Calculated properties

crystal; space group; case; functional; remark; result
ordered Ba0.5Ca0.5CO3; P2_1/m; H_i; HSE; -; "(+/-) CTL above the VBM 3.38 eV; (+/-) CTL below the CBM 3.34 eV"
HfO2; Pca21; Al on Hf's site next to Y on Hf's site; HSE; -; "(0/2-) CTL above the VBM 1.47 eV; (0/2-) CTL below the CBM 4.61 eV"
CuGaSeS; I212121; interstitial H; r2SCAN with HSE06 band edges; -; "(+/-) CTL above the VBM 1.09 eV; (+/-) CTL below the CBM 0.65 eV"
ZnBe3Te4; P-43m; Tb_Zn; HSE; 4f levels left out; "(+/0) CTL above the VBM 1.81 eV; (+/0) CTL below the CBM 0.90 eV; (0/-) CTL above the VBM 2.50 eV; (0/-) CTL below the CBM 0.21 eV"
ordered Hf0.75Ti0.25O2; P-1; Al_Ti; HSE; -; "(+/-) CTL above the VBM 1.01 eV; (+/-) CTL below the CBM 3.67 eV"
Nb2S9; P-1; v_Nb, atomic position 2i: 0.41, 0.4, 0.36; HSE; "further charges may be stable; From another starting structure this defect rearranged the whole cell, so a lower form exists, its energies are upper limits, and its levels may be wrong"; "(0/-) CTL above the VBM 0.62 eV; (0/-) CTL below the CBM 1.43 eV; (-/2-) CTL above the VBM 1.61 eV; (-/2-) CTL below the CBM 0.43 eV"
CuAu-ordered Ga2AsP; P-4m2; As vacancy; DD-RSH-CAM; -; "(+/-) CTL above the VBM 0.81 eV; (+/-) CTL below the CBM 1.09 eV"
B-ditantalum pentoxide; -; Ti_Ta; HSE; -; "(-/2-) CTL above the VBM 4.21 eV; (-/2-) CTL below the CBM 0.49 eV"
zircon-type yttrium orthoarsenate; I4_1/amd; Zr_Y; HSE; -; "(+/-) CTL above the VBM 4.74 eV; (+/-) CTL below the CBM 1.37 eV"
K2LiAlH6; R-3m; K_i; r2SCAN with HSE06 band edges; -; "(+/0) CTL above the VBM 3.59 eV; (+/0) CTL below the CBM 0.10 eV"
SrCaZnP2; Cmc2_1; H_i; HSE; -; "(+/-) CTL above the VBM 0.83 eV; (+/-) CTL below the CBM 0.18 eV"
SrCa2Te3; Immm; Ni_Ca; HSE; -; "(0/-) CTL above the VBM 1.00 eV; (0/-) CTL below the CBM 1.32 eV"